With r2SCAN meta-GGA, we obtain for famatinite Cu3S4Sb (I-42m, #121) an energy of the cheapest swap of two unlike atoms of 1.72 eV.
Calculations on ZnIn2SnP4 (I-4) (elements: metals) with r2SCAN meta-GGA yield an energy of the cheapest swap of two unlike atoms of 0.23 eV.
Calculations on Al3LaNi2 (Cmcm, #63) with r2SCAN meta-GGA yield an energy of the cheapest swap of two unlike atoms of 1.37 eV.
Calculations on Pd2TeTl (Pbcm, #57) with r2SCAN+rVV10 yield an energy of the cheapest swap of two unlike atoms of -0.26 eV.
With r2SCAN meta-GGA, we obtain for CuInMg2Se4 (I-42m, #121) (elements: metals) an energy of the cheapest swap of two unlike atoms of 0.21 eV.
Calculations on AuO8Ta3 (P21/c, #14) with r2SCAN meta-GGA yield an energy of the cheapest swap of two unlike atoms of 1.58 eV.
With r2SCAN meta-GGA, we obtain for CaP2Zr (I41/amd, #141) (elements: metals) an energy of the cheapest swap of two unlike atoms of -0.18 eV.
Calculations on AsCuGeS (R3m, #160) with r2SCAN meta-GGA yield an energy of the cheapest swap of two unlike atoms of 1.04 eV.
Calculations on silver indium sulfide (P-4m2, #115) (elements: metals) with r2SCAN+rVV10 yield an energy of the cheapest swap of two unlike atoms of 1.06 eV.
With r2SCAN meta-GGA, we obtain for ScPd6Si4 (P-6m2) an energy of the cheapest swap of two unlike atoms of 2.18 eV.
Calculations on Ga3HfNi12 (Im-3m, #229) (elements: metals) with r2SCAN meta-GGA yield an energy of the cheapest swap of two unlike atoms of 0.04 eV.
Calculations on Fe5Ga6Ni (Cmmm, #65) with r2SCAN meta-GGA yield an energy of the cheapest swap of two unlike atoms of -0.13 eV.
Calculations on Hg3In2Se6 (R3, #146) with HSE06 hybrid DFT yield an energy of the cheapest swap of two unlike atoms of -0.01 eV.
With r2SCAN meta-GGA, we obtain for FeSi2Zr (Cmce, #64) an energy of the cheapest swap of two unlike atoms of 1.92 eV.
Calculations on KZnAs (P63/mmc) (elements: metals) with r2SCAN+rVV10 yield an energy of the cheapest swap of two unlike atoms of 2.73 eV.
With r2SCAN meta-GGA, we obtain for CuIn2LiSe4 (I-4, #82) an energy of the cheapest swap of two unlike atoms of -0.02 eV.